Computed values

* Ti6CoCuRh4 (I4/mmm): DFT (PBEsol) E_form -0.57 eV/atom
* AuAg2 (No. 139): MACE-MPA-0 (machine-learned potential) (remark: without LO-TO splitting) ω_max(Γ) 134 cm^-1
* Ag2NiY3 (No. 123): DFT (PBEsol) minimum optical phonon frequency ω_min at the Γ point (imaginary modes negative) 56.45 cm^-1
* PdSnTe4 (C2/m): rVV10 (remark: without LO-TO splitting) ω_max(Γ) 170 cm^-1
* Sc4AsSbPBi (P2/m): r2SCAN meta-GGA Sb–neighbour distance averaged over the 6 closest atoms 2.825 Å, P–neighbour distance averaged over the 6 closest atoms 2.811 Å
* Pd5Co (No. 65): EAM (force field) bulk modulus K 203 GPa
* AlSc2LuN4 (No. 160): DFT (PBEsol) (remark: without LO-TO splitting) ω_max(Γ) 675 cm^-1
* Zn2Pd (No. 225): r²SCAN+SOC E_form -0.23 eV/atom